{"formula": "Sn-doped 3C-SiC (F-43m) with 3.7% of the Si sites substituted (1.8×10²¹ cm⁻³)", "case": "periodic array of neutral dopants, at the undoped r2SCAN lattice, no spin-orbit coupling", "xc": "LAK on r2SCAN geometries", "remark": "not checked against measurements", "shift on doping of the lowest level into which the valence band edge splits [eV]": -0.512, "spectral weight of the lowest level into which the valence band edge splits [%]": 11, "shift on doping of the second-lowest level into which the valence band edge splits [eV]": 0.074, "spectral weight of the second-lowest level into which the valence band edge splits [%]": 86}